Calculated properties

Formula  Space group  System  Method  Remark  Result
L12 NbCo3  Pm-3m  -3% biaxial strain in the (001) plane, other dimensions held  PBEsol  -  density of states within about 0.2 eV of the Fermi level 0.861 states/eV per atom; mean Fermi velocity 2.941 10⁵ m/s; energy relative to the unstrained cell 41.31 meV/atom; mean in-plane stress, positive in tension -20.77 GPa
VNbCSi  R3m  -1.5% biaxial strain in the (0001) plane  r2SCAN  -  density of states within about 0.2 eV of the Fermi level 0.906 states/eV per atom; mean Fermi velocity 3.401 10⁵ m/s
Au₃Ag₂Sn  C2/m  -  PBEsol  -  density of states within about 0.2 eV of the Fermi level 0.234 states/eV per atom
NbSSe  -  two-dimensional crystal, +1% biaxial strain in its plane  PBE  -  density of states within about 0.2 eV of the Fermi level 0.961 states/eV per atom; energy relative to the unstrained cell 2.604 meV/atom; mean in-plane stress, positive in tension 1.266 N/m
NiCu₂Al  P2/m  -1% biaxial strain in the (001) plane  LDA  -  density of states within about 0.2 eV of the Fermi level 0.439 states/eV per atom; mean Fermi velocity 5.510 10⁵ m/s
CaSrNb2O6  P4/mmm  -  PBE  doubtful  density of states within about 0.2 eV of the Fermi level 0.244 states/eV per atom
GePb₃C₃Sn  Pm  -  PBEsol  -  density of states within about 0.2 eV of the Fermi level 0.177 states/eV per atom
RuMoN₂  R3̄m  -  r2SCAN  -  density of states within about 0.2 eV of the Fermi level 0.696 states/eV per atom; mean Fermi velocity 4.610 10⁵ m/s
CoCuAl₂  P4/mmm  at 8 GPa  PBE  -  density of states within about 0.2 eV of the Fermi level 0.384 states/eV per atom; spin polarisation near the Fermi level 2.45 %; largest spin moment on one atom 0.453 μB
NiMo₂  Fm3̄m  -  PBEsol  -  density of states within about 0.2 eV of the Fermi level 1.264 states/eV per atom; mean Fermi velocity 3.597 10⁵ m/s
Fe6CoNi  Amm2  -  revPBE  -  density of states within about 0.2 eV of the Fermi level 0.954 states/eV per atom; spin polarisation near the Fermi level -35.87 %; largest spin moment on one atom 2.575 μB
Hf₂S₂SeTe  P3m1  -  LDA  -  density of states within about 0.2 eV of the Fermi level 0.332 states/eV per atom
HfNbW₂Si₄  Pmm2  -  AM05  -  density of states within about 0.2 eV of the Fermi level 0.431 states/eV per atom
Pt₆TiSi₂  P6̄  -  SCAN  -  density of states within about 0.2 eV of the Fermi level 0.202 states/eV per atom
FePdB  Ima2  -  r2SCAN  -  density of states within about 0.2 eV of the Fermi level 0.402 states/eV per atom; spin polarisation near the Fermi level -51.92 %; largest spin moment on one atom 2.697 μB
Au4PbSiP2As2  Amm2  -  PBEsol  -  density of states within about 0.2 eV of the Fermi level 0.356 states/eV per atom
WNb  Cmmm  -  r2SCAN  -  density of states within about 0.2 eV of the Fermi level 0.651 states/eV per atom; mean Fermi velocity 7.205 10⁵ m/s
NbMoS₄  -  two-dimensional crystal, +2% biaxial strain in its plane  PBE  -  density of states within about 0.2 eV of the Fermi level 0.444 states/eV per atom; energy relative to the unstrained cell 10.20 meV/atom; mean in-plane stress, positive in tension 2.715 N/m
VSTe  R3m  at 2 GPa  vdW-DF-cx  -  density of states within about 0.2 eV of the Fermi level 0.589 states/eV per atom; mean Fermi velocity 1.914 10⁵ m/s; spin polarisation near the Fermi level -47.49 %; largest spin moment on one atom 0.648 μB
TaW6  I4/mmm  +1.5% biaxial strain in the (001) plane  WC  -  density of states within about 0.2 eV of the Fermi level 0.364 states/eV per atom
ZrMoN₂  P3̄m1  -1% uniaxial strain along [1-100]  PBE+SOC  -  density of states within about 0.2 eV of the Fermi level 0.323 states/eV per atom; mean Fermi velocity 3.419 10⁵ m/s
Cr2ZrCN2  I4mm  -  r2SCAN  -  density of states within about 0.2 eV of the Fermi level 0.385 states/eV per atom; spin polarisation near the Fermi level 65.57 %; largest spin moment on one atom 2.847 μB
MnSnSe₃  R3  +1% uniaxial strain along [0001]  PBEsol  -  density of states within about 0.2 eV of the Fermi level 0.409 states/eV per atom; spin polarisation near the Fermi level 9.48 %; largest spin moment on one atom 3.903 μB
ZrTe2  -  sheet, +3% biaxial strain in its plane  PBEsol  doubtful  density of states within about 0.2 eV of the Fermi level 0.240 states/eV per atom